amorphous SiO2 with 4.1 OH per nm², inhibitor layer of benzotriazole (bound by benzotriazole + OH* → C6H4N3* + H2O), 1.45 nm² cell by ωB97M-V//r2SCAN+rVV10 (remark: r2SCAN+rVV10 missed its lab check on layers' densities and losses; one patch of a glass that a learned potential made; the slab has a lower form) → ΔE per molecule added, θ = 0 → 0.7 nm⁻² 0.16 eV, ΔE per molecule added, θ = 0.7 → 1.4 nm⁻² 0.16 eV
clean Au(111), ordered monolayer of the thiol C12H26S (R-SH → RS* + ½ H2, R = dodecyl), 4.58 molecules per square nanometre, with 1 in the computational cell by optB88-vdW on rev-vdW-DF2 geometries (remark: this kind of calculation missed its lab check; without the metal adatoms that real thiolates bind; such changes were mostly too negative; noisy by about 0.05 eV; without the herringbone reconstruction) → Φ_coated − Φ_uncoated -1.39 eV
wurtzite GaN co-doped with Ca (8.33% of cation sites) and Ti (8.33% of cation sites), zero external stress, single Ga40Ca4Ti4N48 SQS cell, concerted ferroelectric switching via layered hexagonal geometry by r2SCAN+rVV10 → volume per cation site at the transition state 22.85 Å3, saddle-point c/a ratio 1.366, calculated E_gap (at the transition state) 1.81 eV
loss of one Cl atom from adsorbed SiCl3CH2CHCH2 to the surface, forming SiCl2CH2CHCH2* and Cl*, on Si-terminated NiSi2(111) by optB88-vdW//rev-vdW-DF2 (remark: the same calculation in rev-vdW-DF2 missed its lab check) → reaction barrier measured from the adsorbed reactant 1.00 eV, E_a,app (from the gas-phase reactant) -0.26 eV
C2H6 adsorbed on the Ir (111) facet by detailed balance with unit sticking on r2SCAN+rVV10//rev-vdW-DF2 (remark: the same calculation in rev-vdW-DF2 missed its lab check on binding energies) → log10(k_des/s⁻¹) at 200 °C 10.6, log10(k_des/s⁻¹) at 300 °C 11.1, log10(k_des/s⁻¹) at 400 °C 11.4
amorphous In-Ga-Zn-O (In:Ga:Zn = 1:1:2), O atom (bonded to 1 In and 3 Zn; to 1 In, 1 Ga and 2 Zn without the defect; 2.35 Å from the defect) at an O vacancy (charge +2; the missing O was bonded to 1 In, 1 Ga and 2 Zn; nearest metals Zn at 1.8 Å, In at 2.3 Å, Zn at 2.5 Å, Zn at 3.0 Å and Ga at 3.1 Å) by HSE06 on r2SCAN geometries (remark: such values missed their lab check; a learned potential made the glass; includes a lasting rearrangement of the glass) → ¹⁷O quadrupole coupling constant (C_Q) -2.88 MHz
amorphous In-Ga-Zn-O (In:Ga:Zn = 3:1:1), In atom (bonded to 5 O; 3.89 Å from the defect) at interstitial H (charge +1; as a hydroxyl; nearest metals In at 2.6 Å, In at 2.7 Å, Zn at 2.9 Å, In at 2.9 Å and In at 3.1 Å) by DFT-r2SCAN (remark: such values missed their lab check, which had only other elements; a learned potential made the glass) → ¹¹⁵In NQCC (C_Q) -200 MHz, asymmetry η_Q of the quadrupole coupling tensor 0.68
polar Pca2₁ phase of ZrO2 with 3.12 cat.% Be and compensating vacancies on 1.56% of O sites, (111) film with ε_xx = ε_yy = 0% in the film plane, one quasirandom Zr31BeO63 supercell, monodomain, index 1 for the long axis, index 3 for the polarization direction relative to fluorite by r2SCAN+rVV10 (remark: not checked against measurements) → elastic stiffness C11 346 GPa, elastic stiffness C22 361 GPa, elastic stiffness C33 343 GPa, elastic stiffness C23 113 GPa, elastic stiffness C13 108 GPa, elastic stiffness C12 139 GPa
SiH3(NiPr2) on monoclinic HfO2(001) after fluorination to 7.6 bridging F per square nanometre, undissociated, 0.95 molecules/nm² by RPBE-D3//r2SCAN+rVV10 (remark: not checked against measurements; one of several forms of this termination; the surface is metastable, as it has a lower form) → binding energy to the surface (negative if bound) -0.84 eV
aqueous conversion of [La(HO2)(H2O)7]²⁺ (distorted capped square antiprismatic, singlet, ligand bound by 1 O and 1 OH, protonated at coordinated O) to [La(HO2)(H2O)6]²⁺ (dodecahedral, singlet, ligand bound by 1 O and 1 OH, protonated at coordinated O), balanced by liquid water; ligand, in any protonation state: peroxide by r2SCAN-D4/SMD//B3LYP-D4 with no outer waters (remark: not checked against measurements) → change in standard Gibbs free energy at 25 °C 1.5 kJ/mol
H-terminated Si(001)-(2×1) except at the reaction site, reaction AsH3(g) → AsH2* + H* (dissociative adsorption) at the two atoms of one dimer (bare Ge and bare Ge), surface cell area 2.36 nm² by RPBE//r2SCAN+rVV10 (remark: r2SCAN+rVV10 missed its lab check on barriers) → E_a from the adsorbed state 0.65 eV, transition state energy with respect to the isolated reactants 0.42 eV, backward reaction barrier 1.74 eV
amorphous In-Ga-Zn-O (In:Ga:Zn = 4:1:1), O atom (bonded to 1 In, 1 Ga and 1 Zn; 3.79 Å from the defect) at interstitial H (charge -1; as a hydroxyl; nearest metals In at 2.4 Å, Zn at 2.5 Å, In at 2.5 Å, In at 2.8 Å and In at 2.9 Å) by DFT-r2SCAN (remark: not checked against measurements; a learned potential made the glass; metals trap two of the electrons, and in HSE06 such forms are almost never as stable as charge +1; includes a lasting rearrangement of the glass; without the cell's charged background, about 0.2 eV higher per unit of positive charge; with the core hole its sign may differ) → ΔE_B(O 1s, initial state) with respect to the pristine-film O average 0.07 eV, initial-state ΔBE(O 1s) vs. the same atom without the defect -0.38 eV
vacuum-separated ZrO2 (010) slab containing 8 cation planes and constructed from the non-centrosymmetric orthorhombic structure (space group Pca2_1), polar c axis, 2 O replaced with F (2 F per O) on each face of a 27 Å² surface cell by r2SCAN+rVV10 (remark: not checked against measurements) → surface energy (mean of both faces, relative to the crystal and free HF and H2O at 0 K) -1.10 J/m^2, E_form referenced to monoclinic P21/c bulk and free molecular HF and H2O at 0 K -196.2 meV per cation, relative energy of the parent bulk polymorph, referenced to bulk monoclinic P21/c 34.8 meV per cation, E(products) − E(reactants) per O replaced by 2 F when the clean slab reacts with HF and liberates H2O -2.675 eV, absolute value of the vacuum-level discontinuity across the film 0.00 eV, ΔIP vs. bare film (bulk VBM reference, mean of both surfaces) 0.28 eV
gas-phase ion-pair formation e⁻ + Nb(NtBu)Br3 → Nb(NtBu)Br2⁺ + Br⁻ + e⁻ by ωB97M-V//ωB97X-D3(BJ) (remark: not checked against measurements) → E_th (thermochemical, 0 K) 8.12 eV
layered hexagonal (held flat) AlN with B on 4.17% of the cation sites, clamped to the wurtzite phase's (0001) plane at -3% biaxial strain, one quasi-random Al46B2N48 cell by HSE06 on r2SCAN+rVV10 geometries (remark: this method missed its lab check) → calculated E_gap (counting any defect levels) 5.18 eV
Be + S system (two neutral atoms in free space), lowest state found, head-on (180° c.m. scattering), c.m. energies by scalar-relativistic ωB97M-V (remark: not checked against measurements) → minimum interatomic separation R_min in a collision at 1 eV 1.324 Å, minimum interatomic separation R_min in a collision at 3 eV 1.265 Å, minimum interatomic separation R_min in a collision at 10 eV 1.131 Å, minimum interatomic separation R_min in a collision at 30 eV 0.923 Å, minimum interatomic separation R_min in a collision at 100 eV 0.633 Å, minimum interatomic separation R_min in a collision at 300 eV 0.4328 Å
abstraction reaction RhCl(CO)2 + H → Rh(CO)2 + HCl in the gas phase by ωB97M-V//ωB97X-D3(BJ) → Eckart tunnelling factor κ at 100 °C for the highest TS 1, Eckart tunnelling factor κ at 200 °C for the highest TS 1, Eckart tunnelling factor κ at 300 °C for the highest TS 1, Eckart tunnelling factor κ at 400 °C for the highest TS 1
ZrO2 in the tetragonal P42/nmc structure with Lu replacing 6.25% of the cations, charge-balanced by vacancies on 1.56% of the O sites, film constrained in plane to the (001) net of the polar phase, biaxially strained by 0%, own lowest-energy orientation, alloy modeled by one Zr30Lu2O63 SQS by DFT-PBEsol (remark: not checked against measurements) → ε_∞ (mean) 5.46
Ta(NH)Br* dissociation to Ta(NH)* + Br* over ε-TaN(10-11) with N termination by harmonic transition-state theory on rev-vdW-DF2 (remark: this method missed its lab check on barriers) → log10 k_fwd (s⁻¹) at 200 °C 7.5, log10 k_fwd (s⁻¹) at 300 °C 8.3, log10 k_fwd (s⁻¹) at 400 °C 8.9, log10 of the reverse rate coefficient in s⁻¹ per surface site at 300 °C, for unit coverages of the reacting species 9.7
reduced-density amorphous InGaZnO4 (ρ = 5.24 g cm⁻³), O atom (bonded to 2 In and 2 Zn; 3.78 Å from the defect) at interstitial H (charge +1; as a hydroxyl; nearest metals Ga at 2.4 Å, In at 2.6 Å, Zn at 3.2 Å, Zn at 3.4 Å and Ga at 3.8 Å) by HSE06 on r2SCAN geometries (remark: such values missed their lab check; a learned potential made the glass; the structure isn't a minimum in HSE06) → ¹⁷O quadrupole coupling constant (C_Q) 2.25 MHz
4H-SiC(0001), with one H on each top Si atom, after adsorbing 2.0 O per nm², reaction H2O(g) → O(surface) + H2(g), surface unit cell of 0.98 nm² by HSE06//r2SCAN+rVV10 (remark: r2SCAN+rVV10 missed its lab check on metals; a rebuilt layer, which a real surface needn't reach; on the hexagonally stacked one of this polytype's two terraces) → mean ΔE_rxn from zero up to this coverage -0.78 eV
copper dialuminide (I4/mcm), point defect F_i, most favorable position, F 2-fold coordinated by Al by DFT-r2SCAN → net Bader charge of fluorine -1.02 e, QTAIM atomic basin volume of F 10.7 Å3
the gas-phase dissociative electron attachment e⁻ + ZrCl(OMe) → Zr(OMe) + Cl⁻ by PBE0-D3(BJ)//ωB97X-D3(BJ) (remark: not checked against measurements; a ground state's spin is unsure) → E_th (thermochemical, 0 K) 1.80 eV
clean W(110), reaction [C5H4N]* + HfCp2Me2 → Me* + [C5H4N]Hf(C5H5)2Me* (HfCp2Me2 = bis(cyclopentadienyl)dimethylhafnium) at a full inhibitor layer of pyridine (bound by pyridine → C5H4N* + ½ H2; 4.7 per nm²), 1.48 nm² periodic slab, gas held at 10 Pa by transition-state theory on r2SCAN+rVV10 (remark: not checked against measurements; a higher saddle may lie on the way; from a constrained structure, not a true saddle; the product can fall back, so it assumes a further step that takes 1 s; with estimated vibrations) → log10(r_net / s⁻¹) per site at 150 °C, competing reactions neglected -31.0, log10(r_net / s⁻¹) per site at 250 °C, competing reactions neglected -28.2, log10(r_net / s⁻¹) per site at 350 °C, competing reactions neglected -26.3